DFT results

Q: What does LDA give for a (11-20)-oriented surface of UPt in R-3m (5.7 Å film)?
A: The surface formation energy is 1.96 J/m2.

Q: What does r2SCAN give for neutral Cu_Pt (11-fold site) in Pt5CuP in P4/mmm (28-atom cell)?
A: The density of states within about 0.4 eV of the Fermi energy is 0.672 states/eV per atom.

Task: estimate the PBEsol result for a nanosheet of WO2Cl2.
Answer: electron affinity 5.91 eV

Task: estimate the LDA result for a (110)-oriented surface of Ti2MoPd in Fm-3m (11.0 Å film).
Answer: workfunction 4.68 eV

Task: estimate the rVV10 result for a (100)-oriented surface of BaMgPt2Al in I-4m2 (8.6 Å film).
Answer: computed E_g 0.00 eV

Q: What does optB88-vdW give for Pt_Mo (site 1 of 2) in MoN in P31c (1 in 24) (remark: doubtful: it includes the strain energy of another functional's geometry)?
A: The substitution energy is 4.10 eV.

Q: What does r2SCAN give for the (100) surface of Ir2CoZn in I-4m2 (5.5 Å film)?
A: The workfunction is 5.09 eV.

Task: estimate the HSE06+D3(BJ) result for Sc substituting for Mo in TaWMo2Se8 in Imm2 (1 in 4) (remark: doubtful: the cells may differ in a second way, such as a distortion that only some of them made, so their differences needn't come from the stated change).
Answer: density of states within about 0.4 eV of the Fermi energy 0.313 states/eV per atom